Computed values

## reaction Ru(dmbd)(CO)3* → Ru(CO)3* + dmbd* on Ru(10-15) precovered with 1.2 dmbd per nm², 1.69 nm² cell, dmbd: 2,3-dimethylbutadiene
rev-vdW-DF2 results
breaking Ru-C bond distance at the TS: 3.16 Å
magnitude of the TS imaginary frequency with the slab atoms held fixed: 70 1/cm
q_Bader(ads) at the TS: -1.67 e
ΔE_ZPE‡ for the forward reaction: -0.03 eV